Calculated properties

crystal & symmetry & case & functional & remark & result \\
\hline
Ga & Cmcm & at 12 GPa & LDA & - & density of electronic states g(E) within roughly 0.2 eV on either side of the Fermi level 0.316 states/eV per atom \\
Bi1 O1 Sb1 Sr4 & I4mm, tetragonal & - & PBEsol & doubtful & ⟨ε_∞⟩ 9.286; direction-averaged n(0) 3.047 \\